DFT results

Calculations on the transition state for conversion of AlH(CH3)2 and HI into AlH(CH3)I and CH4 by homogeneous vapor-phase protonolysis (singlet path) with ωB97X-D3(BJ) yield an absolute frequency of the imaginary mode of 551 1/cm and a Hirshfeld fragment charge (first reactant) of -0.08 e.
Calculations on gaseous Mo(HCOO)Cl3 with PBE0-D3(BJ)//ωB97X-D3(BJ) (remark: the singlet is spin-contaminated, so the true gap may be twice this) yield an ES − ET of 36.9 kJ mol⁻¹.
Calculations on glide on (111) with slip vector 1/6[11-2] in silicon carbide (No. 216) (in the glide set, with 10×10²⁰ free electrons per cm³) with HSE06 on r²SCAN geometries (remark: not checked against measurements) yield a γus (normal relaxation only) of 3140 mJ/m² and a GSFE at full slip (normal relaxation only) of 70.0 mJ/m².
Calculations on N on O's site in amorphous In-Ga-Zn oxide (In:Ga:Zn = 1:4:1) (at an O site originally bonded to Ga at 1.80 Å, Ga at 1.81 Å, Ga at 2.03 Å) with DD-PBE0 (remark: a learned potential made the glass; not checked against measurements, and a related check on crystals missed; a single hole may be bound too weakly; one site in one model) yield an Ec − ε(0/1−) of 1.02 eV and an ε(0/1−) − Ev of 2.94 eV.
Calculations on an Al atom (bonded to 5 O at 1.73 to 1.92 Å; 3.5 Å into the amorphous Al2O3 from the interface) in a stack of overlayer of Al2O3 on (001)-oriented InP terminated by indium atoms with HSE06 ΔSCF (remark: atoms' shifts narrowly missed their lab check; one small model of the interface; the frozen core made Al's shifts 12% off in test molecules) yield an Al 2p core-level shift with respect to the mean binding energy in the a-Al2O3 interior of -0.49 eV.
With CCSD(T)-corrected RPA+rSE//r²SCAN+rVV10, we obtain for SiCl4 adsorbed on diamond(100)-(2×1) with one H on each dimer atom (coverage 0.99 per nm², intact) (remark: not checked against measurements; the cluster correction is less sure than usual) an adsorption energy, negative when adsorption is favourable of -0.32 eV.
Calculations on Zn_Ga in wurtzite gallium(III) nitride (No. 186) (charge -1, no free-carrier scattering, 1e20 defects/cm³) with PBEsol (partly with r²SCAN force constants) + T-matrix and Boltzmann transport (remark: the same calculation in r2SCAN missed its lab check on dopants that give free carriers; the defect's scattering is probably a little low) yield a κL (⊥ c, 300 K) of 179 W/(m·K) and a lattice thermal conductivity along the c axis at 300 K of 177 W/(m·K).
Calculations on the gas-phase dissociation InCl3(OMe2)⁻ → InCl3⁻ + Me2O with ωB97M-V//ωB97X-D3(BJ) (remark: not checked against measurements) yield a ΔE of dissociation at 0 K of 0.15 eV.
Calculations on the gas-phase dissociation PtH2⁻ → PtH⁻ + H with ωB97M-V//ωB97X-D3(BJ) (remark: not checked against measurements) yield a ΔE of dissociation at 0 K of 2.66 eV.
With ωB97X-D3(BJ), we obtain for the gas-phase reaction Ru(tmm)(CO)2 + C6H5OH → RuH(OC6H5)(tmm)(CO)2 (second reactant: a molecular model of a phenolic hydroxyl; surface modeled: an oxidised carbon mask, or a resist; tmm: trimethylenemethane) a triplet-path activation entropy from the free reactants (298 K, 1 bar) of -154.4 J/(mol K) and a zero-point correction to the triplet barrier height measured from the separated reactants of -23.3 kJ mol⁻¹.
Calculations on the bond-breaking step that turns adsorbed CH3NH into adsorbed CH3N plus hydrogen adatom on Al/Rh-terminated RhAl(110) with rev-vdW-DF2 (remark: this method missed its lab check) yield an activation barrier relative to the adsorbed reactant of 0.84 eV.
Calculations on gaseous ZrPhCl3 (name: trichloro(phenyl)zirconium) with ωB97M-V//ωB97X-D3(BJ) (remark: not checked against measurements) yield a vertical ionization potential of 9.44 eV, an adiabatic IP of 8.91 eV, an E(neutral) − E(anion) with both at the neutral equilibrium geometry of 1.08 eV, an adiabatic electron affinity of 1.48 eV and an anion VDE of 1.90 eV.
With r²SCAN on r²SCAN+rVV10 geometries, we obtain for one Ar atom in Si32P4O74 supercell representing PSG with Si/P = 8 (at one cell's bottleneck, in a ring of 8 Si, 2 P and 10 O atoms, centred 2.11 Å from the nearest atom of the undisturbed glass, closest contact Ar to O 2.81 Å) (remark: not checked against measurements; the glass is a bond-switching model) a permeation barrier (highest point on the lowest-barrier path through the glass, relative to the free gas) of 1.21 eV and a migration barrier from the lowest-energy site to the highest saddle point on the most favorable path through the glass of 1.24 eV.
Calculations on the reaction H2 → H* + H* on bare W(110) (1.13 nm² cell) with optB88-vdW//r²SCAN+rVV10 (remark: r2SCAN+rVV10 missed its lab check on barriers) yield a transition-state energy relative to the separated reactants of -0.30 eV.
With r²SCAN+rVV10, we obtain for zinc-blende-type Al0.67Sc0.33N alloyed with Lu at a cation fraction of 4.17% (stress-free, one quasi-random Al30Sc16Lu2N48 cell) (remark: not checked against measurements) an a-axis lattice parameter of 4.561 Å.
With r²SCAN+rVV10, we obtain for wurtzite-type GaN substituted with zinc on 6.25% of the cation sites and compensating nitrogen vacancies on 2.08% of the nitrogen sites (stress-free, one quasi-random Ga45Zn3N47 cell) (remark: not checked against measurements) a kt2 (electromechanical coupling) of 1.9 %.
Calculations on the gas-phase reaction [InCl2(OMe)]2 → 2 InCl2(OMe) with a collision-limit estimate on r²SCAN-D4//PBE0-D3(BJ) (remark: not checked against measurements) yield a log10 of the upper-bound first-order rate constant (s⁻¹) in the high-pressure limit at 200 °C of -5.2, a log10 of the upper-bound first-order rate constant (s⁻¹) in the high-pressure limit at 300 °C of -0.7 and a log10 of the upper-bound first-order rate constant (s⁻¹) in the high-pressure limit at 400 °C of 2.4.
With rev-vdW-DF2, we obtain for the Si/Ti-terminated (131) surface of C54-type TiSi2 with an adsorbed CH layer (lattice constants a < b < c) (1.11 nm² cell) (remark: not checked against measurements; the surface itself rearranges) an average formation energy per adsorbate with respect to CH4 and H2 gases, 10.9 adsorbates/nm² of 1.26 eV.
Calculations on the reaction Ru(dmbd)(CO)3* + O* → Ru(CH3C(CH)C(CH2)CH3)(CO)3* + OH* on Ru(10-15) (dmbd: 2,3-dimethylbutadiene) with harmonic transition-state theory on rev-vdW-DF2 (remark: this method missed its lab check on barriers; only an estimate, as no saddle converged) yield a log10 of the forward rate constant in site⁻¹ s⁻¹ at 200 °C and unit coverages of -0.6, a log10 of the forward rate constant in site⁻¹ s⁻¹ at 300 °C and unit coverages of 2.0, a log10 of the forward rate constant in site⁻¹ s⁻¹ at 400 °C and unit coverages of 3.9 and a log10 of the backward rate constant in site⁻¹ s⁻¹ at 300 °C and unit coverages of -10.5.
With transition-state theory on RPBE with r²SCAN+rVV10's prefactor, we obtain for a single Ir adatom at a close-packed step of Cu(100) (remark: the same calculation in r2SCAN+rVV10 missed its lab check on barriers; the adatom is metastable, as it's lower once it enters or rearranges the surface) a jump rate per path over the step edge to the lower terrace at 25 °C of 2.8e-16 s⁻¹, a jump rate per path over the step edge to the lower terrace at 100 °C of 1.3e-10 s⁻¹, a jump rate per path over the step edge to the lower terrace at 250 °C of 0.00036 s⁻¹ and a jump rate per path over the step edge to the lower terrace at 400 °C of 1.4 s⁻¹.
With PBE0-D3(BJ)//ωB97X-D3(BJ), we obtain for gas-phase GeCl2I fragmenting into GeClI and atomic chlorine (remark: not checked against measurements) a BDE at 0 K of 2.18 eV.
Calculations on the abstraction TiCl4(g) + CH3(g) → TiCl3(g) + CH3Cl(g) with ωB97X-D3(BJ) yield a q_Ti (Hirshfeld, product 1) of 0.49 e, a r_C–Cl (new bond in product 2) of 1.77 Å, a Mayer bond order of the new C-Cl bond in the second product of 0.97 and a Hirshfeld partial charge q(C) in the second product of -0.08 e.
Calculations on the aqueous cleavage of the Si-Si bond of SiH3-SiH3 (a cluster model of silicon) by water (helped by NH3) (3 further explicit waters, etchant at 1 mol/L, associative path) with ωB97M-V/SMD//B3LYP-D4 (remark: this method missed its lab check) yield a Gibbs energy of activation at 25 °C taken as the largest increase from the reactants or any preceding minimum of 80.1 kJ mol⁻¹, a log10 of the per-bond transition state theory rate in s⁻¹ at 25 °C in 1 M etchant of -1.2 and a base-10 logarithm of the second-order rate constant per bond in L/(mol·s) from the Eyring equation at 25 °C and infinite dilution of -1.2.
Calculations on the bcc Mo(110) / Ir2Si-terminated MnP-type IrSi(101) junction (listed from the bottom up, matched at 15:4 surface cells, strained by up to 2.7%, close-packed rows parallel) with DFT (PBEsol) (remark: the same calculation in r2SCAN missed its lab check; an idealized interface; a lower structure may exist) yield a Wa for IrSi over Mo of 4.38 J/m^2.